First-principles data

## RhClI2, I-site Se in a sheet, 1 in 16
r2SCAN+D3(BJ) results
total spin moment ms of the cell: 1 μ_B
highest spin magnetic moment among all atomic sites: 0.433 μ_B

## ordered BaSe1.5S0.5 (P1), S-site N, 25% N
WC results
total spin moment ms of the cell: 1 μ_B
highest spin magnetic moment among all atomic sites: 0.457 μ_B

## Ca3MnNiO6 (R-3c), neutral Mn vacancy, 44-atom cell
r2SCAN+rVV10 results
remark: not the ground state
total spin moment ms of the cell: 21 μ_B
highest spin magnetic moment among all atomic sites: 2.564 μ_B

## La3BiO6 (R-3), La-site Pr, 1 in 12
DFT-HSE06 results
total spin moment ms of the cell: 2 μ_B
highest spin magnetic moment among all atomic sites: 1.892 μ_B

## Ca2VO3 (Immm), neutral O vacancy (site 1 of 2), 36-atom cell
DFT-r2SCAN results
total spin moment ms of the cell: 0.000 μ_B
highest spin magnetic moment among all atomic sites: 2.439 μ_B

## HgIn2Se2Te2 (C2), In-site Pb (site 1 of 2), 1 in 10
DFT (LDA) results
remark: doubtful
total spin moment ms of the cell: 0.494 μ_B
highest spin magnetic moment among all atomic sites: 0.110 μ_B

## LiSr3NbO6 (R-3c), Li-site Pt, 1 in 4
mBEEF results
total spin moment ms of the cell: 0.999 μ_B
highest spin magnetic moment among all atomic sites: 0.618 μ_B

## UMnO4 (Imma), neutral U vacancy, 24-atom cell
PBEsol+SOC results
remark: doubtful: the moment doesn't fit the electron count, so bands are partly filled on this k-mesh
total spin moment ms of the cell: 13.17 μ_B
highest spin magnetic moment among all atomic sites: 3.091 μ_B
max. abs. orbital moment on a single atom: 0.218 μ_B

## GeS2 (I-42d), Ge-site Ga, 1 in 16
PBEsol+D3(BJ) results
remark: doubtful: the moment doesn't fit the electron count, so bands are partly filled on this k-mesh
total spin moment ms of the cell: 0.839 μ_B
highest spin magnetic moment among all atomic sites: 0.097 μ_B

## Ti5Co4Pd (P4/mmm), Co-site Ru (13-fold site), 1 in 16
DFT-PBEsol results
remark: doubtful
total spin moment ms of the cell: 9.566 μ_B

## MgV2O4 (I4_1/amd), vanadium-site Zn, 1 in 8
HSEsol results
total spin moment ms of the cell: 1 μ_B
highest spin magnetic moment among all atomic sites: 1.832 μ_B

## InNbO4 (Pnc2), neutral interstitial Nb, 24-atom cell
DFT-r2SCAN results
total spin moment ms of the cell: 1 μ_B
highest spin magnetic moment among all atomic sites: 0.302 μ_B

## ordered Mg0.125Zn0.875O (I-42m), O-site N (next to 4 Zn), 1 in 16
DFT-r2SCAN results
remark: doubtful
total spin moment ms of the cell: 0.333 μ_B
highest spin magnetic moment among all atomic sites: 0.153 μ_B

## ilmenite-type NaMnCl3, neutral Na vacancy, 30-atom cell
DFT-r2SCAN results
total spin moment ms of the cell: 29 μ_B
highest spin magnetic moment among all atomic sites: 4.572 μ_B

## Ba2BiTaO6 (R-3), Sn substituting for Ta, 1 in 4
r2SCAN+D3(BJ) results
remark: doubtful
total spin moment ms of the cell: 1 μ_B

## Cd2GeAs4 (Pnma), V substituting for Cd, 1 in 8
DFT-HSE06 results
total spin moment ms of the cell: 3 μ_B
highest spin magnetic moment among all atomic sites: 2.598 μ_B

## Na2AcBiSe4 (P2/m), neutral Na antisite on the Bi site, 32-atom cell
DFT-PBEsol results
remark: doubtful
total spin moment ms of the cell: 0.236 μ_B
highest spin magnetic moment among all atomic sites: 0.031 μ_B

## CuPbAsO4 (P-1), neutral interstitial O, 28-atom cell
MGGAC results
total spin moment ms of the cell: 1.998 μ_B
highest spin magnetic moment among all atomic sites: 0.629 μ_B

## ZnCrAlS4 (Imma), neutral Cr-on-Al antisite, 28-atom cell
vdW-DF-cx results
total spin moment ms of the cell: 15 μ_B
highest spin magnetic moment among all atomic sites: 3.018 μ_B

## SrSiO3 (P-1), Si-site Cr (site 3 of 3), 1 in 6
DFT-PBEsol results
total spin moment ms of the cell: 2 μ_B
highest spin magnetic moment among all atomic sites: 1.476 μ_B

## BaSi4O9 (P-6c2), Rh substituting for Si (4-fold site), 1 in 8
DFT (LDA) results
total spin moment ms of the cell: 1 μ_B
highest spin magnetic moment among all atomic sites: 0.511 μ_B

## BaCa2ZnSe4 (Cmcm), Lu substituting for Ba, 25% Lu
SCAN+rVV10 results
remark: doubtful
total spin moment ms of the cell: 0.185 μ_B
highest spin magnetic moment among all atomic sites: 0.016 μ_B

## Cs3MgH5 (I4/mcm), Mg-site Sb, 1 in 4
DFT-PBEsol results
total spin moment ms of the cell: 1.001 μ_B
highest spin magnetic moment among all atomic sites: 0.155 μ_B

## L21 TiFe2Ga, neutral Ga antisite on the Ti site, 32-atom cell
DFT-r2SCAN results
remark: doubtful: the cell may not be fully relaxed
total spin moment ms of the cell: 23.33 μ_B
highest spin magnetic moment among all atomic sites: 2.149 μ_B